Computed values

- amorphous SiO2 surface with an OH density of 4.1 nm⁻², HfCl4 adsorbed on a full inhibitor layer of methanesulfonic acid (bound by MeSO3H + OH* → CH3SO3* + H2O; 3.4 per nm²), simulation cell cross-section 1.45 nm²: transition-state theory on ωB97M-V//r²SCAN+rVV10 (remark: not checked against measurements; one patch of a glass that a learned potential made; the slab has a lower form; with estimated vibrations) Arrhenius desorption activation energy of the intact molecule at 250 °C 1.47 eV, base-10 logarithm of the rate constant for desorption of the intact molecule in s⁻¹ at 150 °C 1.2, base-10 logarithm of the rate constant for desorption of the intact molecule in s⁻¹ at 250 °C 4.6, base-10 logarithm of the rate constant for desorption of the intact molecule in s⁻¹ at 350 °C 6.8